Crystal & Symmetry & Case & Functional & Remark & Result \\
\hline
MgBi$_2$O$_6$ (magnesium bismuth oxide) & P4$_2$/mnm & Bi-site Co, 1 in 8 & r²SCAN+rVV10 & - & net spin magnetisation per cell 2 Bohr magnetons; largest local spin magnetic moment μ$_{spin}$ 1.237 Bohr magnetons \\
Sc$_2$CrH$_6$ (scandium chromium hydride) & Fm$\bar{3}$m & neutral H vacancy, 36-atom cell & TASK & - & net spin magnetisation per cell 1 Bohr magnetons; largest local spin magnetic moment μ$_{spin}$ 0.264 Bohr magnetons \\
chalcopyrite CuGaTe2 & I-42d & Ru substituting for Ga, 1 in 10 & PBEsol & doubtful: the moment doesn't fit the electron count, so bands are partly filled on this k-mesh & net spin magnetisation per cell 0.704 Bohr magnetons; largest local spin magnetic moment μ$_{spin}$ 0.354 Bohr magnetons \\
delafossite ScCuO2 & R-3m & Te substituting for Sc, 1 in 7 & PBEsol & - & net spin magnetisation per cell 0.999 Bohr magnetons; largest local spin magnetic moment μ$_{spin}$ 0.305 Bohr magnetons \\
CoBiAsO5 & P-1 & Sb substituting for Bi, 1 in 4 & SCAN+rVV10 & - & net spin magnetisation per cell 12 Bohr magnetons; largest local spin magnetic moment μ$_{spin}$ 2.704 Bohr magnetons \\
La$_4$Ti$_3$O$_{12}$ (lanthanum titanium oxide) & R$\bar{3}$ & Ti-site Bi (site 2 of 2), 1 in 6 & r²SCAN+D3(BJ) & - & net spin magnetisation per cell 1 Bohr magnetons; largest local spin magnetic moment μ$_{spin}$ 0.186 Bohr magnetons \\
BaH2O7Br2 & C2/c & S substituting for Br, 1 in 4 & r²SCAN & - & net spin magnetisation per cell 1 Bohr magnetons; largest local spin magnetic moment μ$_{spin}$ 0.152 Bohr magnetons \\
BaBiO$_3$ (barium bismuth oxide) & R3 & Bi-site Sn (site 2 of 2), 1 in 8 & WC & - & net spin magnetisation per cell 1 Bohr magnetons; largest local spin magnetic moment μ$_{spin}$ 0.147 Bohr magnetons \\
Ga$_6$P$_3$As$_2$Sb & Pm & neutral P vacancy (site 2 of 3), 24-atom cell & Hartree-Fock & doubtful & net spin magnetisation per cell 0.000 Bohr magnetons; largest local spin magnetic moment μ$_{spin}$ 0.098 Bohr magnetons \\
Ba2OsInO6 & Fm-3m & La substituting for Ba, 1 in 8 & PBEsol & not the ground state & net spin magnetisation per cell 11 Bohr magnetons; largest local spin magnetic moment μ$_{spin}$ 1.381 Bohr magnetons \\
Ba$_4$Nb$_2$O$_9$ (barium niobium oxide) & P6$_3$/m & Nb-site Sn, 1 in 4 & N12 & - & net spin magnetisation per cell 1.001 Bohr magnetons; largest local spin magnetic moment μ$_{spin}$ 0.171 Bohr magnetons \\
Mg$_3$CdZn$_2$O$_6$ (magnesium cadmium zinc oxide) & P$\bar{4}$m2 & Mg-site Cu (site 2 of 2), 1 in 12 & r²SCAN & - & net spin magnetisation per cell 1 Bohr magnetons; largest local spin magnetic moment μ$_{spin}$ 0.678 Bohr magnetons \\
In2CrMnO6 & P1 & neutral O vacancy (site 2 of 6), 30-atom cell & PBEsol & - & net spin magnetisation per cell 21 Bohr magnetons; largest local spin magnetic moment μ$_{spin}$ 3.495 Bohr magnetons \\
Ti$_4$CrCN$_4$ & C2/m & neutral Ti vacancy (next to 2 C and 4 N), 30-atom cell & HSEsol & not the ground state & net spin magnetisation per cell 6.543 Bohr magnetons; largest local spin magnetic moment μ$_{spin}$ 2.499 Bohr magnetons \\
Ti$_4$Pt$_3$NiGe$_4$ (titanium platinum nickel germanide) & R3m & neutral Ge vacancy (site 2 of 4), 36-atom cell & vdW-DF2 & doubtful: the moment doesn't fit the electron count, so bands are partly filled on this k-mesh & net spin magnetisation per cell 0.849 Bohr magnetons; largest local spin magnetic moment μ$_{spin}$ 0.107 Bohr magnetons \\
wolframite-type InVO$_4$ & P2/c & vanadium-site Mn, 1 in 4 & TASK & - & net spin magnetisation per cell 2 Bohr magnetons; largest local spin magnetic moment μ$_{spin}$ 2.607 Bohr magnetons \\
In$_5$Ga$_2$P$_3$As$_4$ & Cm & neutral In vacancy (site 2 of 5), 42-atom cell & TM & doubtful: the moment doesn't fit the electron count, so bands are partly filled on this k-mesh & net spin magnetisation per cell 0.587 Bohr magnetons; largest local spin magnetic moment μ$_{spin}$ 0.117 Bohr magnetons \\
ScIn$_2$Ga$_3$N$_6$ (scandium indium gallium nitride) & P3m1 & Ga-site Pb (site 2 of 3), 16.7% Pb & TASK & doubtful & net spin magnetisation per cell 0.020 Bohr magnetons; largest local spin magnetic moment μ$_{spin}$ 0.008 Bohr magnetons \\
SrVSi$_2$O$_7$ & P2$_1$/m & vanadium-site Nb, 1 in 4 & r²SCAN & doubtful: the run may have ended in a false, metastable or unconverged electronic or spin state & net spin magnetisation per cell 4 Bohr magnetons \\
Sc$_2$VAlO$_6$ (scandium vanadium aluminum oxide) & R3 & O-site N (site 2 of 2), 16.7% N & PBEsol+SOC & - & net spin magnetisation per cell 0.999 Bohr magnetons; largest local spin magnetic moment μ$_{spin}$ 0.943 Bohr magnetons; largest orbital moment magnitude on any atom 0.018 Bohr magnetons \\
SrCaSi (strontium calcium silicide) & P31m & neutral N in an interstitial position, 27-atom cell & LDA & doubtful & net spin magnetisation per cell 0.233 Bohr magnetons; largest local spin magnetic moment μ$_{spin}$ 0.009 Bohr magnetons \\
ordered Cs$_2$S$_{0.5}$Se$_{0.5}$ & R$\bar{3}$m & S-site N, 1 in 4 & LDA & - & net spin magnetisation per cell 1 Bohr magnetons; largest local spin magnetic moment μ$_{spin}$ 1.087 Bohr magnetons \\
GaAl$_5$P$_6$ (gallium aluminum phosphide) & R3 & neutral P vacancy (site 2 of 4), 48-atom cell & mBJ & doubtful & net spin magnetisation per cell 0.086 Bohr magnetons; largest local spin magnetic moment μ$_{spin}$ 0.012 Bohr magnetons \\
Ba4SeTe3 & Cmmm & Sb substituting for Se, 1 in 4 & optB86b-vdW & - & net spin magnetisation per cell 0.999 Bohr magnetons; largest local spin magnetic moment μ$_{spin}$ 0.245 Bohr magnetons \\
LiCa3SbO6 & R-3c & Sn substituting for Sb, 1 in 4 & v2-sregTM & - & net spin magnetisation per cell 1 Bohr magnetons; largest local spin magnetic moment μ$_{spin}$ 0.072 Bohr magnetons \\
chalcopyrite MgSiP2 & I-42d & Ti substituting for Mg, 1 in 8 & TM & - & net spin magnetisation per cell 2.001 Bohr magnetons; largest local spin magnetic moment μ$_{spin}$ 1.316 Bohr magnetons \\
Li$_2$CoGeS$_4$ & Pc & neutral S interstitial, 32-atom cell & WC & - & net spin magnetisation per cell 10 Bohr magnetons; largest local spin magnetic moment μ$_{spin}$ 2.132 Bohr magnetons \\
Cs$_3$MnI$_5$ (cesium manganese iodide) & I4/mcm & neutral Cs interstitial, 36-atom cell & vdW-DF-cx & - & net spin magnetisation per cell 19 Bohr magnetons; largest local spin magnetic moment μ$_{spin}$ 4.293 Bohr magnetons \\
RaPdO$_3$ (radium palladium oxide) & P6$_3$mc & Pd-site Co, 1 in 6 & TASK & - & net spin magnetisation per cell 4.991 Bohr magnetons; largest local spin magnetic moment μ$_{spin}$ 3.160 Bohr magnetons \\
NiBi$_2$PtO$_6$ (nickel bismuth platinum oxide) & R3 & neutral O vacancy (3-fold site), 30-atom cell & BEEF-vdW & - & net spin magnetisation per cell 5.998 Bohr magnetons; largest local spin magnetic moment μ$_{spin}$ 1.484 Bohr magnetons \\
NaBa$_3$RuO$_6$ (sodium barium ruthenium oxide) & R$\bar{3}$c & Ru-site Fe, 1 in 4 & r²SCAN & not the ground state & net spin magnetisation per cell 12 Bohr magnetons \\
BSF & Amm2 & S-site Br, 1 in 8 & r²SCAN+rVV10 & doubtful: the moment doesn't fit the electron count, so bands are partly filled on this k-mesh & net spin magnetisation per cell 0.843 Bohr magnetons; largest local spin magnetic moment μ$_{spin}$ 0.052 Bohr magnetons \\